{"formula": "Pd₈AgZn₂", "sg": "C2/m", "case": "(100) surface, t_film = 13.1 Å", "xc": "r2SCAN+SOC", "work function [eV]": 4.71}
{"formula": "IrCo", "sg": "P3̄m1", "case": "(101̄0) surface, t_film = 9.2 Å", "xc": "r²SCAN", "remark": "doubtful", "work function [eV]": 5.13}
{"formula": "Sc₃NiAl₃Si₂", "case": "(101̄0)-oriented film, thickness ≈ 11 Å, indices referred to the ordered cell, Y substituted for the outermost Sc", "xc": "LDA", "work function [eV]": 3.07}
{"formula": "Ga₂Al", "sg": "P4/mmm", "case": "(001) surface, t_film = 18.4 Å", "xc": "GAM", "remark": "doubtful", "work function [eV]": 4.07}
{"formula": "Mg₆Pd₂Zn", "sg": "P3̄m1", "case": "(112̄0) surface, t_film = 6.9 Å", "xc": "rev-vdW-DF2", "work function [eV]": 3.93}
{"formula": "CoCu3Al6", "sg": "P3m1", "case": "(11-20) surface, 8.1 Å film", "xc": "WC", "work function [eV]": 4.49}
{"formula": "Ag₃Cu₂Al₃", "sg": "R3m", "case": "(112̄0) surface, t_film = 7.1 Å", "xc": "r²SCAN", "work function [eV]": 4.13}
{"formula": "CaPd4Ga2Al", "sg": "R-3m", "case": "(10-10) surface, 6.2 Å film", "xc": "r2SCAN+D3(BJ)", "work function [eV]": 3.92}
{"formula": "Hf₃Ti₂N₅", "sg": "I4/mmm", "case": "(110) surface, t_film = 8.8 Å", "xc": "HSE06", "work function [eV]": 1.93}
{"formula": "Ir4Cu", "sg": "I4/m", "case": "(101) surface, 6.4 Å film", "xc": "HSE06", "work function [eV]": 4.79}
{"formula": "Ag₅Cu₃", "sg": "C2/m", "case": "(100) surface, t_film = 9.0 Å", "xc": "HSE06", "work function [eV]": 4.15}
{"formula": "AgSn", "sg": "I4/m", "case": "(100) surface, 15.9 Å film", "xc": "HSE06", "work function [eV]": 4.19}
{"formula": "Sc₃Au₂Cu", "sg": "P4/mmm", "case": "(110) surface, t_film = 7.0 Å", "xc": "HSE12s", "work function [eV]": 3.63}
{"formula": "Zr3Sn", "sg": "Cmcm", "case": "(001) surface, 5.1 Å film", "xc": "r²SCAN", "work function [eV]": 3.97}
{"formula": "ScAl₂Si", "sg": "I4̄m2", "case": "(100) surface, t_film = 5.8 Å", "xc": "HISS", "work function [eV]": 3.76}
{"formula": "SrFeRhAs2", "sg": "I-4m2", "case": "(100) surface, 7.9 Å film", "xc": "PBEsol", "remark": "doubtful", "work function [eV]": 3.95}
{"formula": "Y₃Pd₂Al", "sg": "P4/mmm", "case": "(110) surface, t_film = 9.8 Å", "xc": "MS-B86bl", "work function [eV]": 3.14}
{"formula": "Hf₃Ir₃GaGe₂", "sg": "P6̄2m", "case": "(101̄0) surface, t_film = 11.3 Å", "xc": "r²SCAN", "work function [eV]": 4.12}
{"formula": "WPtAu", "sg": "P4/nmm", "case": "(001) surface, t_film = 12.3 Å", "xc": "vdW-DF3-opt2", "remark": "doubtful", "work function [eV]": 5.36}
{"formula": "Ti3MoSi4", "sg": "Cmc21", "case": "(010) surface, 9.9 Å film", "xc": "r²SCAN", "work function [eV]": 4.23}
{"formula": "Y₃Si", "sg": "Pnma", "case": "(010) surface, t_film = 4.5 Å", "xc": "LDA", "work function [eV]": 2.99}
{"formula": "Ta4Nb5", "sg": "P-3m1", "case": "(10-10) surface, 16.1 Å film", "xc": "PBEsol", "work function [eV]": 3.95}
{"formula": "Sc₄CP₂", "sg": "Pbam", "case": "(100) surface, t_film = 12.9 Å", "xc": "SCAN+rVV10", "work function [eV]": 3.76}
{"formula": "LaPtPdIn", "sg": "R3m", "case": "(11-20) surface, 6.9 Å film", "xc": "HSE06", "work function [eV]": 3.45}
{"formula": "Pd₅CuGa₆", "sg": "Cmmm", "case": "(010) surface, t_film = 13.0 Å", "xc": "HSE06", "work function [eV]": 4.76}
{"formula": "NiAuSn₆", "sg": "C2/m", "case": "(100) surface, t_film = 9.4 Å", "xc": "LDA", "work function [eV]": 4.30}
{"formula": "InSn₅", "case": "(010)-oriented film, ~14 Å thick ({110} of the parent tetragonal lattice), outermost Sn replaced by Pb", "xc": "r²SCAN", "work function [eV]": 3.67}
{"formula": "BaSc₄Al₅", "sg": "P4/mmm", "case": "(101) surface, t_film = 13.6 Å", "xc": "r2SCAN+rVV10", "work function [eV]": 3.28}
{"formula": "CsCl-type OsAl", "case": "(110) surface, t_film = 6.4 Å", "xc": "PBEsol", "work function [eV]": 4.97}
{"formula": "LaNi₂Zn₅", "case": "(010)-oriented film, thickness ≈ 7 Å, indices referred to the ordered cell, Mg substituted for the outermost Zn", "xc": "SCAN+rVV10", "work function [eV]": 3.31}
{"formula": "Zr2Ni2Au", "sg": "P4/mbm", "case": "(100) surface, 10.4 Å film", "xc": "vdW-DF-cx", "work function [eV]": 3.23}
{"formula": "TiCoAl", "sg": "Cmcm", "case": "(001) surface, t_film = 10.0 Å", "xc": "r²SCAN", "work function [eV]": 4.13}